silicon carbodiimide nitride (Si2CN4) in Aea2, no. 41, In_Si center by DD-RSH-CAM => d_NN(In–N) at q = +1 1.98 angstrom, displacement of In from the lattice site in charge state +1 0.45 angstrom, d_NN(In–N) at q = 0 2.00 angstrom, displacement of In from the lattice site in charge state 0 0.45 angstrom, d_NN(In–N) at q = -1 2.03 angstrom, displacement of In from the lattice site in charge state -1 0.31 angstrom
YAl3N4 in Cm, no. 8, In_Y center, ordered phase of the alloy by DD-RSH-CAM (remark: this charge state isn't settled) => d_NN(In–N) at q = +1 2.07 angstrom, displacement of In from the lattice site in charge state +1 0.17 angstrom, d_NN(In–N) at q = 0 2.07 angstrom, displacement of In from the lattice site in charge state 0 0.05 angstrom
orthorhombic tritantalum pentanitride, In_Ta center, 8f Wyckoff site, 6 N neighbours, mean distance 2.09 Å by DD-RSH-CAM (remark: this charge state isn't settled) => d_NN(In–N) at q = +4 2.04 angstrom, displacement of In from the lattice site in charge state +4 0.23 angstrom, d_NN(In–N) at q = -2 2.07 angstrom, displacement of In from the lattice site in charge state -2 0.09 angstrom